First-principles data

When a sheet of SnGeO3 (R-3) (2 layers) is calculated with DFT (LDA), the electron affinity is 2.87 eV.
We ran DFT-PBEsol on Cd incorporated on the Zn sublattice in ZnInGa3 (P1) (1 in every 5 substituted) and found that its substitution energy is 0.18 eV.